{"formula": "amorphous InGaZnO4 of low density (5.53 g/cm³)", "case": "O atom (neighbours Ga at 2.10 Å (which has 4 O), In at 2.13 Å (5 O), In at 2.13 Å (6 O), In at 2.19 Å (6 O); 3.84 Å from the defect) at interstitial H (charge -1; as H on metal; nearest metals Ga at 1.7 Å, Zn at 1.8 Å, Zn at 2.1 Å, Zn at 3.3 Å and Ga at 3.7 Å)", "xc": "r2SCAN meta-GGA", "remark": "not checked against measurements; a learned potential made the glass; usually not the lowest form at this charge; includes a lasting rearrangement of the glass; without the cell's charged background, about 0.2 eV higher per unit of positive charge; with the core hole its sign may differ", "initial-state O 1s binding-energy shift (relative to its element's mean in the defect-free film) [eV]": 0.03, "initial-state O 1s binding-energy shift (relative to the same atom without the defect) [eV]": -0.59}